Simulation summary

When NaScPb2O6 (space group R3) is calculated with HSE06, the formation energy is -1.68 eV per atom.

When Fe2CoNi9 (space group P4/mmm) is calculated with r²SCAN, the formation energy is -0.08 eV per atom.

We ran RPA@r²SCAN on Pd3Sb (space group Pm-3m) and found that its formation energy is -0.41 eV per atom.

When TiV3In2Ge2 (space group P3m1) is calculated with LDA, the formation energy is 0.06 eV per atom.

When SbAuF6 (space group Fm-3m) is calculated with PBEsol, the formation energy is -1.75 eV per atom.

When HfNiAgAl (space group F-43m) is calculated with PBEsol, the formation energy is -0.20 eV per atom.

When Au4Ga3P3 (space group P3m1) is calculated with revTPSS (remark: doubtful: it includes the strain energy of another functional's geometry), the formation energy is 0.15 eV per atom.

We ran PBEsol on RbMg2Zn2Bi3 (space group R-3m) and found that its formation energy is -0.17 eV per atom.

When C20H12N4S4 (space group C2/c) is calculated with vdW-DF2, the formation energy is -0.06 eV per atom.

We ran PBEsol on Ca2LaYGa4Si4 (space group C2/m) and found that its formation energy is -0.59 eV per atom.

When CrMnO2F2 (space group Cmmm) is calculated with MS-PBEl (remark: doubtful: it includes the strain energy of another functional's geometry), the formation energy is -2.16 eV per atom.

When Sc2CI2 (space group R-3m) (started as C2/m) is calculated with SCAN+rVV10, the formation energy is -1.23 eV per atom.

When Ti2C (space group P-3m1) is calculated with RPA@r²SCAN, the formation energy is -0.64 eV per atom.

When A15 Ta3Sb is calculated with LDA (remark: doubtful: it includes the strain energy of another functional's geometry), the formation energy is -0.08 eV per atom.

When InGaN2 (space group P3m1) is calculated with LDA, the formation energy is -0.39 eV per atom.

When Cr8Pt (space group I4/mmm) is calculated with r²SCAN (remark: doubtful: the reference from which the result counts may be unsound), the formation energy is 0.28 eV per atom.

We ran HSE06 on CaTl2Bi2 (space group Cmcm) and found that its formation energy is -0.31 eV per atom.

We ran MACE-MPA-0 (machine-learned potential) on In8O8Te3S (space group P4/mmm) and found that its formation energy is -1.02 eV per atom.

We ran r²SCAN on LuPd3Au (space group P1) (P1 order with 39% unlike pairs) and found that its formation energy is -0.69 eV per atom.

When HfPdCuIn (space group F-43m) is calculated with LDA, the formation energy is -0.49 eV per atom.

When LaPb (space group Pm-3m) is calculated with PBEsol, the formation energy is -0.54 eV per atom.

When WNbRu4Co2 (space group Pmm2) is calculated with SevenNet-0 (machine-learned potential), the formation energy is -0.06 eV per atom.

We ran RPA@r²SCAN on PdCu2Al (space group P4/mmm) and found that its formation energy is -0.42 eV per atom.

We ran PBEsol on Pb2Cd6S7Se (space group P3m1) and found that its formation energy is -0.52 eV per atom.

We ran r²SCAN on MnRh5Au2 (space group I4/mmm) (remark: not the ground state) and found that its formation energy is -0.03 eV per atom.

When Au2Al (space group P63/mmc) is calculated with MACE-MPA-0 (machine-learned potential), the formation energy is -0.26 eV per atom. Experimentally, Au2Al (phase not stated) has a formation enthalpy of -25 kcal/mol (298 K).

We ran BEEF-vdW on GeSnS2Te2 (space group P-3m1) and found that its formation energy is -0.02 eV per atom.

When MgHg2ZnS4 (space group R3m) is calculated with PBEsol, the formation energy is -0.62 eV per atom.

We ran r²SCAN on TeSe (space group Fm-3m) and found that its formation energy is 0.15 eV per atom.

When La4Co4AlGa (space group C2) is calculated with PBEsol, the formation energy is -0.28 eV per atom.

When Ru4Co2MnNi (space group Amm2) is calculated with PBEsol, the formation energy is 0.05 eV per atom.

We ran rev-vdW-DF2 on Ba2BiNbO6 (space group R3) and found that its formation energy is -2.62 eV per atom.